First-principles data

crystal, symmetry, functional, ΔH_f [eV/atom]
Mg2GeSe4, Pnma, MS2, -0.93
K4Nb2S11, Pca21, DFT-r2SCAN, -1.08